Simulation summary

TiN in Fm$\bar{3}$m, unsupported nanowire of diameter 0.48 nm with its axis along [111], made, periodic Ti$_7$N$_7$ cell of 14 atoms, competing spin-polarized solution, site moments reaching 0.1 μ_B and adding up to 0.23 μ_B per cell by PBEsol on rescaled r²SCAN geometries (remark: not checked against measurements; another spin state competes) -> specific ballistic conductance G$_b$/A along the wire axis at T = 300 K 0.392 ×10¹⁵ S/m²
O⁻ + ScF dissociation channel of isolated ScOF⁻ by ωB97M-V//ωB97X-D3(BJ) (remark: not checked against measurements; spin-contaminated) -> ΔE$_{diss}$(0 K) 6.21 eV
TiZrPb$_2$O$_6$ in R3m, P-for-Pb substitution, site 3a, first shell 9 × O at 2.77 Å on average, in the dopant's best-case growth limit, with P at -3.52 eV and Pb at 0 eV versus their elemental reference phases by r²SCAN with HSE06 band edges (remark: not checked against measurements) -> formation energy in the +1 charge state with the Fermi level at the valence band maximum 1.18 eV, formation energy in the -1 charge state with the Fermi level at the valence band maximum 8.30 eV
TiTaN2 in I41/amd, Cu migration by the vacancy mechanism, an ordered alloy, on N's site, paired with a vacancy of N by r2SCAN -> net atomic charge of Cu from Bader analysis, lowest-energy state -1.23 e, μ(Cu) in the lowest-energy state 0.0 μB, ground-state relaxation volume 7.5 Å3, minimum Cu-Ti distance in the ground state 2.27 angstrom, minimum Cu-Ta distance in the ground state 2.35 angstrom
bare Rh(111) surface, surface Rh atom (bonded to H and 9 Rh, and to C of the adsorbate; level with the adsorbate-free surface's top heavy atom; one of 2 alike) beside reacted GaEt3 (split into C2H5Ga (on Rh) and 2 × C2H5 (on Rh)), adsorption density 1.01 nm⁻² by RPBE ΔSCF on r²SCAN+rVV10 geometries (remark: its lab check passed, but had no case like this; other products may be lower) -> binding energy of the Rh 3d5/2 photoemission line (zero at the Fermi level, calibrated using one measured line) 306.96 eV, binding energy offset of the rhodium 3d5/2 photoemission peak from the substrate's own peak -0.26 eV
AlMe2Cl adsorbed on diamond(111), with one H on each top C atom, molecular adsorption, coverage 1.14 nm⁻² by HSE06-D3//r²SCAN+rVV10 (remark: not checked against measurements; counts from the monomer, though the vapour can be largely dimers) -> energy of adsorption, negative when adsorption is favorable -0.51 eV
H_i near the SiO$_2$/Si$_{0.75}$Ge$_{0.25}$(001) interface, Si$_{0.75}$Ge$_{0.25}$ coherently strained to Si, within amorphous SiO$_2$, 5.4 Å off interface 1, attached to 1 O in charge state q = +1, to 1 Si in charge state q = -1 by HSE06 (remark: one site in one model; this method missed its lab check) -> Fermi-contact term A$_{iso}$ for H-1, atom of highest spin density, q = 0 1455.5 MHz
gaseous triisobutylaluminium (Al(iBu)3), C atom (bonded to 3 H and C; one of 6 alike), single molecule in vacuum by RPBE ΔSCF on r²SCAN+rVV10 geometries (remark: its lab check passed, but lacked some of these elements) -> C 1s photoelectron peak position on a vacuum-referenced binding-energy scale calibrated with one experimental line 290.08 eV, C 1s XPS peak shift in binding energy, referenced to C with 4 bonded H neighbours in CH$_4$ vapour -0.76 eV
diamond cubic Si in Fd$\bar{3}$m, substitutional Pt dopant paired with an O interstitial defect, charge 0, Cs symmetry, local vibrational mode: the 2nd highest of 2, mostly of atoms other than the defect's O by RPBE at r²SCAN's lattice -> ω$_{harm}$ (64-site cell, 1 k-point) 569 cm^-1
aqueous cleavage of the Sn-O bond of Sn(OH)3-OZn(OH)(H2O)2 (a cluster model of an oxide of In, Ga, Zn or Sn, such as IGZO or ITO) by H3PO4, 3 additional explicit waters, etchant concentration 1 mol/L, via initial coordination of the entering group to the metal by ωB97M-V/SMD//B3LYP-D4 (remark: this method missed its lab check; includes the metal's uptake of water; the metal may hold too few waters; forms with a further bridge, which can be much lower, were left out) -> Gibbs free energy of association of the separated reactants into the reactant complex at 25 °C -104.3 kJ mol⁻¹, relative Gibbs energy of intermediate 1 (bond intact, new group other than H2O on the metal center, 25 °C, separated reactants = 0) -138.2 kJ mol⁻¹, relative Gibbs energy ΔG of INT2 (bond uncleaved, incoming non-water group bound to the metal, 25 °C, separated reactants as zero) -105.1 kJ mol⁻¹, TS3 free energy vs. free reactants (Sn-O bond rupture, 25 °C) -91.4 kJ mol⁻¹, relative free energy of the product complex (PC) at 25 °C, with the sum of the isolated reactants set to zero -98.0 kJ mol⁻¹
perovskite phase of SrCeO$_3$, stress-free Pnma structure, pseudocubic axes a ≤ b ≤ c, single domain, 0 K, constant strain by PBEsol -> static dielectric constant ε$_0$ in the a direction 34.0, b-axis static dielectric constant 22.6, zero-frequency relative permittivity for E ∥ c 22.6
monoclinic ZrO2 in P21/c, Sn on Zr's site, neutral, averaged over directions by r²SCAN + T-matrix and Boltzmann transport (remark: this method missed its lab check; the host's anharmonic force constants fit less well than usual) -> κ$_L$ at 300 K with 1 × 10¹⁷ defects/cm³ 10.8 W/(m K), k$_L$ (300 K, defect conc. 1e18 cm⁻³) 10.8 W/(m K), 300 K lattice thermal conductivity at a defect density of 1E19 cm-3 10.7 W/(m K), lattice thermal conductivity (LTC) with 1 × 10^20 defects/cm^3 at T = 300 K 9.85 W/(m K), κ$_{ph}$ (T = 300 K, n$_{def}$ = 1 × 10²¹ cm⁻³) 6.88 W/(m K)
silicon-doped wurtzite Al$_{0.67}$Sc$_{0.33}$N (18.8% of the cation sites) with 6.25% compensating cation vacancies, fully relaxed, single Al$_{20}$Sc$_{16}$Si$_9$N$_{48}$ SQS, single domain by r2SCAN (remark: not checked against measurements) -> elastic constant C$_{11}$ 290 GPa, elastic constant C$_{12}$ 141 GPa, elastic constant C$_{13}$ 116 GPa, elastic constant C$_{33}$ 197 GPa, elastic constant C$_{44}$ 101 GPa
a-TiO$_2$ (4.1 OH/nm²), reaction Ru(tmm)(CO)3 → Ru(tmm)(CO)2* + CO (Ru(tmm)(CO)3 = tricarbonyl(trimethylenemethane)ruthenium) at a full inhibitor layer of butanethiol (bound by BuSH + OH* → C4H9S* + H2O; 2.7 per nm²), less one molecule per cell,, supercell area of 1.46 nm² by rev-vdW-DF2//r²SCAN+rVV10 (remark: not checked against measurements; from a constrained structure, not a true saddle; one patch of a glass that a learned potential made) -> transition-state energy referenced to the reactants at infinite separation 1.28 eV, ΔE‡ (from the adsorbed state) 1.81 eV, change in transition-state energy due to the inhibitor (inhibited − uninhibited, most favorable site on each) 0.22 eV
isolated Y atom on a suspended pristine 1H-MoS$_2$ monolayer by r²SCAN+rVV10 (remark: this method missed its lab check) -> adsorption energy at the most stable site, relative to the isolated atom (positive = bound) 2.64 eV, E$_{TS}$ − E$_{free}$ atom for penetration through the sheet 1.73 eV, formation energy at the most stable site, referenced to bulk Y 1.69 eV, E$_{TS}$ for penetration vs. bulk Y 6.07 eV
NHNH* → NHN* + H* on Ru(10$\bar{1}$5) by harmonic transition-state theory on r²SCAN+rVV10//rev-vdW-DF2 (remark: the same calculation in rev-vdW-DF2 missed its lab check on barriers) -> log10(k$_f$/s⁻¹) at 200 °C 4.4, log10(k$_f$/s⁻¹) at 300 °C 6.0, log10(k$_f$/s⁻¹) at 400 °C 7.1, log10 of the site-normalized backward rate constant in s⁻¹ at unit coverages, 300 °C -0.2, log10 of the reactive sticking coefficient at 300 °C 0.0
[Si(C$_2$H$_3$O$_2$)(OH)$_3$]⁰(aq), tetrahedral, singlet, ligand bound by 1 carboxyl O; ligand, in any protonation state: acetate by B3LYP-D4/C-PCM with no outer waters -> highest normal-mode frequency (harmonic) 3813 cm^-1
otherwise clean Si$_{0.5}$Ge$_{0.5}$(001) 2×1 surface, reaction H* + H* → H2(g) (recombinative desorption) at neighbouring atoms of two dimers in one row (Si-H and Si-H), surface supercell of 2.46 nm² by transition-state theory on RPBE//r²SCAN+rVV10 (remark: r2SCAN+rVV10 missed its lab check on barriers; one random arrangement of the alloy) -> log10 of the rate coefficient for crossing the barrier, in s⁻¹, at 400 °C 0.4, log10 of the rate coefficient for crossing the barrier, in s⁻¹, at 600 °C 3.4, log10 of the rate coefficient for crossing the barrier, in s⁻¹, at 800 °C 5.2, log10 of the rate coefficient for crossing the barrier, in s⁻¹, at 1000 °C 6.5
free-standing (011) slab of polar orthorhombic (Pca21) HfO$_2$ with 8 cation layers, 1 N on O sites at the positive face and as many added H⁺ at the negative face per 37 Å² cell, polar c axis by r²SCAN on r²SCAN+rVV10 geometries (remark: not checked against measurements; sensitive to the arrangement of H) -> vacuum level step across the film (positive-polarization side minus negative-polarization side) 0.29 eV
Ge-I, substitutional Ca dopant by r²SCAN with HSE06 band edges (remark: a further charge may be stable; this method missed its lab check) -> q$_{max}$ (stable charge states) 0.00 e, lowest value of q among the stable charge states -2 e
PtAg3 in Pm-3m by LAK (remark: not checked against measurements) -> ρ₀λ product (constant mean free path approximation) 10.7 ×10⁻¹⁶ Ω m²
InGaZnO$_4$ in a low-density amorphous state at 5.24 g/cm³, O atom (bonded to 1 In, 1 Ga and 2 Zn; 3.31 Å from the defect) at interstitial H (charge +1; as a hydroxyl; nearest metals Ga at 2.5 Å, Zn at 2.5 Å, Zn at 2.9 Å, In at 3.1 Å and In at 3.4 Å) by LAK on r²SCAN geometries (remark: such values missed their lab check; a learned potential made the glass) -> oxygen-17 quadrupolar coupling C_Q 2.52 MHz
hydrogen interstitial in the subsurface region of Al$_3$Ti(110) (Al-terminated), 1.4 × 10¹⁴ H atoms/cm², most stable position in the 2.15–4.3 Å depth range by r²SCAN+rVV10 on rescaled rev-vdW-DF2 geometries (remark: the same calculation in rev-vdW-DF2 missed its lab check on pure metals) -> dissolution energy of hydrogen (reference: 0.5 H$_2$ gas, negative means exothermic) 0.08 eV, energy relative to adsorbed H 0.25 eV
clean cobalt (0001) surface, ordered monolayer of the alcohol C8H18O (R-OH → RO* + ½ H2, R = octyl), 4.76 molecules per square nanometre, with 1 in the computational cell by BEEF-vdW on rev-vdW-DF2 geometries (remark: not checked against measurements) -> SAM formation energy per molecule vs the unfunctionalized surface and gas-phase precursor (negative if exothermic) -0.85 eV, WF of the uncoated surface 5.14 eV